1. AlNaS4Si (I-4): HSE06 (remark: doubtful) hole eff. mass (directional harmonic avg.) 1.594 m_e
2. CaF4In2 (I4/mmm): r2SCAN+rVV10 hole eff. mass (directional harmonic avg.) 0.924 m_e, median photon energy of the optical transitions 3.016 eV
3. Mg2O3Sr (Immm), fixed BaMg2O3 cell: GGA-PBEsol hole eff. mass (directional harmonic avg.) 0.862 m_e
4. Cd2Mg3S6Zn (P3m1): GGA-PBEsol hole eff. mass (directional harmonic avg.) 0.571 m_e, modulus of rigidity (Hill average) 19.00 GPa, modulus of elasticity (Hill average) 51.67 GPa, stiffness matrix element C11 87.47 GPa, stiffness matrix element C12 50.68 GPa
5. LaScWO6 (P312): GGA-PBEsol (remark: doubtful) hole eff. mass (directional harmonic avg.) 2.087 m_e
6. Al3As4B2Sb (Cm): GGA-PBEsol hole eff. mass (directional harmonic avg.) 0.219 m_e
7. HgPb5S6 (C2/m), +1.6% isotropic strain within the (001) plane: r²SCAN (remark: doubtful) hole eff. mass (directional harmonic avg.) 0.422 m_e
8. carbon dioxide (R-3c), at 0.5 GPa: r2SCAN+D3(BJ) (remark: doubtful) hole eff. mass (directional harmonic avg.) 4.339 m_e